We ran SOGGA on the yttrium tantalum niobium oxide Y$_{5}$TaNbO$_{12}$ [#5] (remark: doubtful: it includes the strain energy of another functional's geometry) and found that its E$_{form}$ is -3.37 eV per atom.
We ran MACE-MPA-0 (machine-learned potential) on IrRu3O8 [Immm] and found that its E$_{form}$ is -1.12 eV per atom.
We ran PBEsol on intermetallic Au$_{4}$Ag$_{3}$In$_{2}$ [#12] and found that its E$_{form}$ is -0.13 eV per atom.
We ran r²SCAN on the lanthanum yttrium oxide LaYO$_{3}$ [#191] and found that its E$_{form}$ is -3.51 eV per atom.
When Ba3OsRu2Rh3P6 [F222] is calculated with r2SCAN+SOC, the E$_{form}$ is -1.09 eV per atom.
When La5RuSe4 [I4/m] is calculated with rMS-RPBEl (remark: doubtful: it includes the strain energy of another functional's geometry), the E$_{form}$ is -1.59 eV per atom.
When V2WFe4Ga [Pmmm] is calculated with vdW-DF-cx (remark: doubtful: it includes the strain energy of another functional's geometry), the E$_{form}$ is -0.08 eV per atom.
When Li$_{8}$O$_{2}$BrCl$_{3}$ [#38] is calculated with LDA, the E$_{form}$ is -2.03 eV per atom.
When the barium strontium nickel fluoride BaSrNiF$_{6}$ [#156] is calculated with PBEsol, the E$_{form}$ is -3.13 eV per atom.
We ran PET-MAD-S 1.6 (machine-learned potential) on intermetallic PdAuAgCu [#99] and found that its E$_{form}$ is -0.07 eV per atom.
When intermetallic ZrPd$_{2}$In [#123] is calculated with PET-MAD-S 1.6 (machine-learned potential), the E$_{form}$ is -0.67 eV per atom.
When intermetallic Mg$_{5}$Bi [#155] is calculated with r²SCAN, the E$_{form}$ is -0.02 eV per atom.
We ran LAK on the titanium tantalum carbide TiTa$_{4}$C$_{4}$ [#87] (remark: doubtful: it includes the strain energy of another functional's geometry) and found that its E$_{form}$ is -0.74 eV per atom.
When YVO4 [I41/amd] is calculated with MS2, the E$_{form}$ is -3.16 eV per atom.
We ran SevenNet-0 (machine-learned potential) on intermetallic Co$_{2}$Pt$_{2}$Ni$_{3}$ [#166] and found that its E$_{form}$ is 0.07 eV per atom.
When BaPbMgN$_{6}$Ge$_{6}$O$_{6}$ [#146] is calculated with MACE-MPA-0 (machine-learned potential), the E$_{form}$ is -0.93 eV per atom.
We ran MACE-MPA-0 (machine-learned potential) on the niobium vanadium carbide Nb$_{4}$V$_{2}$C$_{3}$ [#157] and found that its E$_{form}$ is -0.48 eV per atom.
We ran HSE06 on stannite CuZn2InS4 [I-42m] (remark: doubtful: it includes the strain energy of another functional's geometry) and found that its E$_{form}$ is -0.80 eV per atom.
When Ca2Au4AgGa3 [P-4m2] is calculated with r²SCAN, the E$_{form}$ is -0.54 eV per atom.
We ran HSE06 on intermetallic Nb$_{5}$WMn$_{4}$ [#123] (remark: doubtful: it includes the strain energy of another functional's geometry) and found that its E$_{form}$ is 0.46 eV per atom.
We ran PBEsol on intermetallic Sr$_{2}$CaPt$_{7}$Al$_{2}$ [#166] and found that its E$_{form}$ is -0.94 eV per atom.
When the titanium iron arsenide Ti$_{4}$Fe$_{2}$As$_{3}$ [#38] is calculated with SOGGA (remark: doubtful: it includes the strain energy of another functional's geometry), the E$_{form}$ is -0.80 eV per atom.
When Al$_{3}$GaGe$_{2}$O$_{10}$ [#34] is calculated with PBEsol, the E$_{form}$ is -2.43 eV per atom.
We ran PBEsol on In$_{3}$AlPSb$_{3}$ [#160] and found that its E$_{form}$ is -0.08 eV per atom.
When intermetallic BaSr$_{2}$Ca$_{4}$ [#156] is calculated with PBEsol, the E$_{form}$ is 0.03 eV per atom.
We ran WC on ScSH [#187] and found that its E$_{form}$ is -1.60 eV per atom.
When TaVCo [P4/nbm] is calculated with r²SCAN, the E$_{form}$ is -0.07 eV per atom.
We ran r²SCAN on intermetallic Ba$_{3}$Zn$_{2}$Pb$_{4}$ [#12] and found that its E$_{form}$ is -0.58 eV per atom.
When the cadmium strontium oxide CdSr$_{4}$O$_{5}$ [#12] is calculated with PBEsol, the E$_{form}$ is -2.47 eV per atom.
We ran PET-OMat-S (machine-learned potential) on intermetallic TaNb$_{3}$Ni$_{8}$Cu$_{4}$ [#42] and found that its E$_{form}$ is -0.18 eV per atom.
When intermetallic MnGa [#166] is calculated with SevenNet-0 (machine-learned potential), the E$_{form}$ is -0.12 eV per atom.
We ran PBEsol on the silver zinc tin sulfide Ag$_{2}$ZnSnS$_{4}$ [#26] and found that its E$_{form}$ is -0.36 eV per atom.